Ta(N(CH3)2)5(NH3) adsorbed on N-terminated ε-TaN(10-11) was studied in rev-vdW-DF2 (remark: some starts fell apart, so it may be short-lived), where its shortest interfacial Ta–N bond, adsorbate Ta to surface N equals 2.34 Å, its shortest Ta-Ta bond length at the adsorbate/surface interface equals 3.41 Å, its shortest interfacial N–Ta bond, adsorbate N to surface Ta equals 2.20 Å, its shortest interfacial C–Ta bond, adsorbate C to surface Ta equals 2.61 Å, its shortest interfacial H–Ta bond, adsorbate H to surface Ta equals 2.05 Å and its maximum Ta-N bond length within the adsorbate equals 2.43 Å.